DFT results

Q: What does HSE06 on r2SCAN geometries give for an O atom (bonded to 1 In and 2 Zn; 2.99 Å from the defect) at interstitial H (charge -1; as H on metal; nearest metals Zn at 1.8 Å, In at 2.0 Å, In at 2.4 Å, Ga at 2.7 Å and Ga at 2.7 Å) in amorphous InGaZnO4 (cooled at 3 K/ps) (remark: such values missed their lab check; a learned potential made the glass; usually not the lowest form at this charge)?
A: The NQCC C_Q for ¹⁷O is 3.86 MHz.